[r2SCAN+rVV10] C7H16N2O4 [No. 4]: shortest H–O bond length = 0.99 angstrom, shortest H–N bond length = 1.02 angstrom, shortest C–H bond length = 1.08 angstrom, shortest C–O bond length = 1.24 angstrom
[r2SCAN] ScHf2Ni4Ge2Si2 [No. 71]: Bader partial charge averaged over Sc sites = 1.52 e, Bader partial charge averaged over Hf sites = 1.68 e, Bader partial charge averaged over Ni sites = -0.57 e, Bader partial charge averaged over Ge sites = -1.11 e, Bader partial charge averaged over Si sites = -0.20 e
[r2SCAN] Ca3AuZn3 [No. 12]: maximum ρλ over the transport axes = 33.6 ×10⁻¹⁶ Ω m²
[r2SCAN] TiCuAu [No. 107]: ε_2 at 0.5 eV excluding the intraband (Drude) term = 15, ε_2 at 0.75 eV excluding the intraband (Drude) term = 26, ε_2 at 1 eV excluding the intraband (Drude) term = 38, ε_2 at 1.25 eV excluding the intraband (Drude) term = 27, ε_2 at 1.5 eV excluding the intraband (Drude) term = 29, ε_2 at 2 eV excluding the intraband (Drude) term = 19